{"formula": "FeNi5", "sg": "P4/mmm", "xc": "MACE-MPA-0 (machine-learned potential)", "lowest optical phonon frequency at Γ (imaginary shown as negative) [cm-1]": 108.2}
{"formula": "Si5C3", "sg": "Amm2", "case": "under 4 GPa", "xc": "GFN1-xTB (tight binding)", "atomic volume [Å³/atom]": 12.8}
{"formula": "TiMoGeC3", "sg": "P3m1", "xc": "PBEsol", "near-Fermi-level density of states (DOS, window half-width ≈ 0.4 eV) [states/eV per atom]": 0.189, "Voigt–Reuss–Hill shear modulus [GPa]": 66.60, "modulus of elasticity (Hill average) [GPa]": 178.7, "C11 [GPa]": 312.7, "C12 [GPa]": 170.7, "C13 [GPa]": 125.6}
{"formula": "NiGe3Se2Te2", "sg": "Cm", "xc": "HISS", "remark": "doubtful: it relaxed to a cell whose proportions differ from the given one's by over 8%", "calculated band gap Eg [eV]": 0.30}
{"formula": "LiAgZnSiSe4", "sg": "I-4", "xc": "r2SCAN-L", "atomic volume [Å³/atom]": 23.3}
{"formula": "RbBa2TaO5", "sg": "Immm", "case": "(010) biaxial strain, ε = -1.6%", "xc": "r2SCAN", "lowest optical phonon frequency at Γ (imaginary shown as negative) [cm-1]": 59.45, "average electronic part of the relative permittivity": 3.884, "mean long-wavelength refractive index": 1.971}
{"formula": "SnGe2Sb2Te6", "sg": "R3m", "xc": "rVV10", "bulk modulus [GPa]": 32}
{"formula": "InAl2PAs2", "sg": "Immm", "xc": "HSE06", "atomic volume [Å³/atom]": 18.9}
{"formula": "CsRbAg2S2", "sg": "P4mm", "xc": "LDA", "electron band mass [m₀]": 0.17}
{"formula": "Sr3CaHg2Ge2", "sg": "P-4m2", "xc": "MACE-MPA-0 (machine-learned potential)", "atomic volume [Å³/atom]": 29.3}
{"formula": "InAl2N3", "sg": "I-4m2", "case": "under 10 GPa", "xc": "r2SCAN", "calculated Eg (direct) [eV]": 2.474}
{"formula": "Ta5Si", "sg": "Cmmm", "xc": "PBEsol", "near-Fermi-level density of states (DOS, window half-width ≈ 0.2 eV) [states/eV per atom]": 0.757, "intraband plasma frequency ωp (isotropic average) [eV]": 3.808, "mean ρ0 × λ over crystal directions [10⁻¹⁶ Ω m²]": 13.94}